Calculated properties

r2SCAN run on HfVB₄ (P6/mmm) finished: average Bader volume per Hf atom = 11.2 Å^3, average Bader volume per V atom = 8.2 Å^3, average Bader volume per B atom = 8.4 Å^3
r2SCAN run on FePt₂Cu (R3̄m) finished: average Bader volume per Fe atom = 10.7 Å^3, average Bader volume per Pt atom = 16.7 Å^3, average Bader volume per Cu atom = 11.2 Å^3
r2SCAN run on Mg₃NbPt₁₂ (P4/mmm) finished: average Bader volume per Mg atom = 4.9 Å^3, average Bader volume per Nb atom = 11.3 Å^3, average Bader volume per Pt atom = 18.2 Å^3
r2SCAN run on Zr6NiPb2 (P-62m) finished: average Bader volume per Zr atom = 18.9 Å^3, average Bader volume per Ni atom = 22.4 Å^3, average Bader volume per Pb atom = 31.4 Å^3
r2SCAN run on Rb₂GdIrO₆ (Fm3̄m) finished: average Bader volume per Rb atom = 21.1 Å^3, average Bader volume per Gd atom = 14.4 Å^3, average Bader volume per Ir atom = 10.0 Å^3, average Bader volume per O atom = 13.4 Å^3
r2SCAN run on FeSbTe (P2₁/c) finished: average Bader volume per Fe atom = 12.5 Å^3, average Bader volume per Sb atom = 23.0 Å^3, average Bader volume per Te atom = 25.9 Å^3
r2SCAN run on Rh₂Ir₇Pt (P1̄) finished: average Bader volume per Rh atom = 12.9 Å^3, average Bader volume per Ir atom = 14.5 Å^3, average Bader volume per Pt atom = 14.7 Å^3
r2SCAN run on Pd₁₃Sn₂ (P1̄) finished: average Bader volume per Pd atom = 15.5 Å^3, average Bader volume per Sn atom = 15.0 Å^3
r2SCAN+rVV10 run on K₂GeSeS₂ (P1̄) finished: average Bader volume per K atom = 22.0 Å^3, average Bader volume per Ge atom = 14.0 Å^3, average Bader volume per Se atom = 43.0 Å^3, average Bader volume per S atom = 35.4 Å^3
r2SCAN run on Ti2TaPd8 (C2/m) finished: average Bader volume per Ti atom = 9.5 Å^3, average Bader volume per Ta atom = 13.1 Å^3, average Bader volume per Pd atom = 16.8 Å^3
r2SCAN+U+rVV10 run on NiRh₂F₁₂ (P1̄) finished: average Bader volume per Ni atom = 8.4 Å^3, average Bader volume per Rh atom = 9.6 Å^3, average Bader volume per F atom = 12.8 Å^3
r2SCAN run on BaAl₃Ge₂ (C2/m) finished: average Bader volume per Ba atom = 28.4 Å^3, average Bader volume per Al atom = 13.8 Å^3, average Bader volume per Ge atom = 35.5 Å^3